Simulation summary

| Compound | Space group | System | Theory | Remark | Result |
|---|---|---|---|---|---|
| Cu2Cd0.125Zn0.875GeS4 | Pmn21 | random-alloy phase | r2SCAN | - | E_mix 1.6 meV/atom; solid-solution interaction parameter W 0.118 eV per shared site; D_calc 4.43 g/cm^3; deviation from Vegard's law, (V − V_Vegard)/V_Vegard 0.0 % |
| Ti0.25Zr0.75O2 | P21/c | random-alloy phase | r2SCAN | - | E_mix 22.3 meV/atom; solid-solution interaction parameter W 0.357 eV per shared site; D_calc 5.48 g/cm^3; deviation from Vegard's law, (V − V_Vegard)/V_Vegard 1.0 % |
| CuB0.125Ga0.875Se2 | I-42d | random-alloy phase | r2SCAN | - | E_mix 11.5 meV/atom; solid-solution interaction parameter W 0.420 eV per shared site; D_calc 5.57 g/cm^3; deviation from Vegard's law, (V − V_Vegard)/V_Vegard 0.0 % |
| Sr0.8Ca0.2Ni4O8 | R-3m | random-alloy phase | r2SCAN+U | - | E_mix 2.3 meV/atom; solid-solution interaction parameter W 0.188 eV per shared site; spin magnetisation per atom 0.00 μB/atom; D_calc 4.46 g/cm^3; deviation from Vegard's law, (V − V_Vegard)/V_Vegard 0.1 % |
| Rh0.375Sn0.625S | Pnma | random-alloy phase | r2SCAN+rVV10 | - | E_mix 45.9 meV/atom; solid-solution interaction parameter W 0.392 eV per shared site; spin magnetisation per atom 0.01 μB/atom; D_calc 5.99 g/cm^3; deviation from Vegard's law, (V − V_Vegard)/V_Vegard -4.7 % |
| Cu2ZnSn0.75Ge0.25S4 | I-4 | random-alloy phase | r2SCAN | - | E_mix 2.1 meV/atom; solid-solution interaction parameter W 0.091 eV per shared site; D_calc 4.56 g/cm^3; deviation from Vegard's law, (V − V_Vegard)/V_Vegard 0.0 % |
| Ni0.5Pt0.5Ge | Pnma | random-alloy phase | r2SCAN | - | E_mix 7.4 meV/atom; solid-solution interaction parameter W 0.059 eV per shared site; D_calc 11.09 g/cm^3; deviation from Vegard's law, (V − V_Vegard)/V_Vegard 0.9 % |
| B0.067Al0.933N | P63mc | random-alloy phase | r2SCAN | - | E_mix 59.8 meV/atom; solid-solution interaction parameter W 1.922 eV per shared site; D_calc 3.29 g/cm^3; deviation from Vegard's law, (V − V_Vegard)/V_Vegard 0.2 % |
| Mg2Si0.743Sn0.257 | Fm-3m | random-alloy phase | r2SCAN | - | E_mix 12.6 meV/atom; solid-solution interaction parameter W 0.198 eV per shared site; D_calc 2.48 g/cm^3; deviation from Vegard's law, (V − V_Vegard)/V_Vegard 0.1 % |
| LuCo0.5Ni0.5O3 | Pnma | random-alloy phase | r2SCAN+U | - | E_mix 5.5 meV/atom; solid-solution interaction parameter W 0.111 eV per shared site; spin magnetisation per atom 0.10 μB/atom; D_calc 9.20 g/cm^3; deviation from Vegard's law, (V − V_Vegard)/V_Vegard 0.6 % |
| AgGa0.25Al0.75Se2 | I-42d | random-alloy phase | r2SCAN | - | E_mix 0.6 meV/atom; solid-solution interaction parameter W 0.013 eV per shared site; D_calc 5.11 g/cm^3; deviation from Vegard's law, (V − V_Vegard)/V_Vegard 0.0 % |
| Mg0.767Hf0.233Rh | Pm-3m | random-alloy phase | r2SCAN | - | E_mix -151.4 meV/atom; solid-solution interaction parameter W -1.692 eV per shared site; D_calc 8.86 g/cm^3; deviation from Vegard's law, (V − V_Vegard)/V_Vegard -0.1 % |
| GdV0.375Ga0.625O3 | Pnma | random alloy | r2SCAN+U | - | E_mix 1.7 meV/atom; solid-solution interaction parameter W 0.036 eV per shared site; spin magnetisation per atom 1.25 μB/atom; D_calc 7.85 g/cm^3; deviation from Vegard's law, (V − V_Vegard)/V_Vegard 0.0 % |
| SrRh0.5Ag1.5Ge2 | I4/mmm | random-alloy phase | r2SCAN | - | E_mix 46.6 meV/atom; solid-solution interaction parameter W 0.621 eV per shared site; D_calc 7.10 g/cm^3; deviation from Vegard's law, (V − V_Vegard)/V_Vegard -0.1 % |
| AgGa0.875In0.125Se2 | I-42d | random-alloy phase | r2SCAN+rVV10 | - | E_mix 1.7 meV/atom; solid-solution interaction parameter W 0.062 eV per shared site; D_calc 5.70 g/cm^3; deviation from Vegard's law, (V − V_Vegard)/V_Vegard -0.1 % |
| Sr2Mo0.25Ru0.75O4 | I4/mmm | random-alloy phase | r2SCAN+U | One of its two starts of the spins gave no result, and may have been far lower, so its energies are only upper limits | E_mix -8.3 meV/atom; solid-solution interaction parameter W -0.312 eV per shared site; spin magnetisation per atom 0.18 μB/atom; D_calc 5.82 g/cm^3; deviation from Vegard's law, (V − V_Vegard)/V_Vegard -0.3 % |
| Y2Mo0.5Ti1.5O7 | Fd-3m | random-alloy phase | r2SCAN+U | - | E_mix 4.3 meV/atom; solid-solution interaction parameter W 0.125 eV per shared site; spin magnetisation per atom 0.09 μB/atom; D_calc 5.20 g/cm^3; deviation from Vegard's law, (V − V_Vegard)/V_Vegard 0.1 % |
| Zr2.25Ti0.75Si | P42/n | random-alloy phase | r2SCAN | - | E_mix 34.8 meV/atom; solid-solution interaction parameter W 0.247 eV per shared site; spin magnetisation per atom 0.00 μB/atom; D_calc 5.68 g/cm^3; deviation from Vegard's law, (V − V_Vegard)/V_Vegard 0.7 % |
| Co2Mn0.75Nb0.25Ga | Fm-3m | random-alloy phase | r2SCAN | - | E_mix -4.0 meV/atom; solid-solution interaction parameter W -0.086 eV per shared site; spin magnetisation per atom 0.92 μB/atom; D_calc 8.83 g/cm^3; deviation from Vegard's law, (V − V_Vegard)/V_Vegard 0.3 % |
| Rh0.75Mn0.25Sn2 | I4/mcm | random-alloy phase | r2SCAN | - | E_mix 4.5 meV/atom; solid-solution interaction parameter W 0.072 eV per shared site; D_calc 9.07 g/cm^3; deviation from Vegard's law, (V − V_Vegard)/V_Vegard -0.1 % |
| Sc0.75Y0.25VO4 | I41/a | random-alloy phase | r2SCAN | - | E_mix 7.4 meV/atom; solid-solution interaction parameter W 0.235 eV per shared site; D_calc 4.40 g/cm^3; deviation from Vegard's law, (V − V_Vegard)/V_Vegard 0.1 % |
| Lu0.25Zr0.75Ge2 | Cmcm | random-alloy phase | r2SCAN | - | E_mix -7.9 meV/atom; solid-solution interaction parameter W -0.126 eV per shared site; D_calc 7.67 g/cm^3; deviation from Vegard's law, (V − V_Vegard)/V_Vegard -0.5 % |
| Ba4Nb1.75Ta0.25O9 | P63/m | random alloy | r2SCAN | - | E_mix -0.1 meV/atom; solid-solution interaction parameter W -0.007 eV per shared site; D_calc 5.63 g/cm^3; deviation from Vegard's law, (V − V_Vegard)/V_Vegard 0.0 % |
| Zr2Si0.25Ni0.75 | I4/mcm | random alloy | r2SCAN | - | E_mix 33.1 meV/atom; solid-solution interaction parameter W 0.530 eV per shared site; spin magnetisation per atom 0.00 μB/atom; D_calc 6.94 g/cm^3; deviation from Vegard's law, (V − V_Vegard)/V_Vegard 0.2 % |
| Ca4Bi0.467Sb1.533O | I4/mmm | random-alloy phase | r2SCAN+rVV10 | - | E_mix 0.4 meV/atom; solid-solution interaction parameter W 0.008 eV per shared site; D_calc 4.30 g/cm^3; deviation from Vegard's law, (V − V_Vegard)/V_Vegard 0.0 % |
| Mo0.5W0.5 | Im-3m | random-alloy phase | r2SCAN | - | E_mix 0.1 meV/atom; solid-solution interaction parameter W 0.000 eV per shared site; D_calc 14.73 g/cm^3; deviation from Vegard's law, (V − V_Vegard)/V_Vegard 0.0 % |
| Zn0.125Cd0.875GeAs2 | I-42d | random-alloy phase | r2SCAN+rVV10 | - | E_mix 4.0 meV/atom; solid-solution interaction parameter W 0.146 eV per shared site; D_calc 5.55 g/cm^3; deviation from Vegard's law, (V − V_Vegard)/V_Vegard 0.0 % |
| Gd1.5Lu0.5O3 | Ia-3 | random-alloy phase | r2SCAN | - | E_mix 6.9 meV/atom; solid-solution interaction parameter W 0.092 eV per shared site; spin magnetisation per atom 0.00 μB/atom; D_calc 8.08 g/cm^3; deviation from Vegard's law, (V − V_Vegard)/V_Vegard 0.0 % |
| ZnAl0.25V1.75O4 | I41/a | random-alloy phase | r2SCAN+U | - | E_mix 5.9 meV/atom; solid-solution interaction parameter W 0.187 eV per shared site; D_calc 5.10 g/cm^3; deviation from Vegard's law, (V − V_Vegard)/V_Vegard 0.1 % |
| CuGaSe1.792Te0.208 | I-42d | random-alloy phase | r2SCAN+rVV10 | - | E_mix 7.4 meV/atom; solid-solution interaction parameter W 0.158 eV per shared site; D_calc 5.67 g/cm^3; deviation from Vegard's law, (V − V_Vegard)/V_Vegard 0.0 % |
| GdAl0.375V0.625O3 | Pnma | random-alloy phase | r2SCAN+U | - | E_mix 9.6 meV/atom; solid-solution interaction parameter W 0.205 eV per shared site; spin magnetisation per atom 1.15 μB/atom; D_calc 7.39 g/cm^3; deviation from Vegard's law, (V − V_Vegard)/V_Vegard 0.2 % |
| Ni0.5Zn0.5WO4 | P2/c | random alloy | r2SCAN+U | - | E_mix 0.6 meV/atom; solid-solution interaction parameter W 0.015 eV per shared site; spin magnetisation per atom 0.00 μB/atom; D_calc 7.91 g/cm^3; deviation from Vegard's law, (V − V_Vegard)/V_Vegard 0.0 % |